DFT results

HSE06-D3(BJ)//r2SCAN+rVV10 gives the etch step (*Si)SnF3 + F2(g) → *SiF + SnF4(g) (F2 breaking the last Sn-Si back bond; once the site has reacted with 2 F2; Sn in place of the reacting Si atom) on (2×1) Si(100) with one fluorine atom chemisorbed on each atom of the surface dimers (periodic slab with a lateral area of 1.18 nm²) (remark: not checked against measurements; may include the relief of strain in an etched pit) a reaction energy from separated reactants to separated products of -5.44 eV. HSE06-D3(BJ)//r2SCAN+rVV10 predicts that the etch step *NH2 + *NH → *N + NH3(g) (NH3 forming from NH2 and a neighbouring NH; once the site has reacted with 3 HF) on bare β-Si3N4(0001) (1.50 nm² cell) (remark: not checked against measurements; the initial surface may have a lower form; the surface is metastable, as it has a lower form) has an energy of reaction with the products at infinite separation of 2.23 eV and a ΔEr for forming the adsorbed products, before they desorb of -0.31 eV. RPBE//rev-vdW-DF2 predicts that the reaction Al(N(CH3)2)* + H* → Al* + HN(CH3)2* on Al-terminated Al3Ti(110) (remark: this method puts whole depositions too far uphill) has a reaction energy for separately adsorbed reactants and products of -0.31 eV. optB88-vdW//rev-vdW-DF2 gives the CHCHCHCHCH + O → CHCHCHCHC + OH reaction with all species adsorbed on Co(0001) (remark: not checked against measurements) a reaction energy for separately adsorbed reactants and products of 0.08 eV.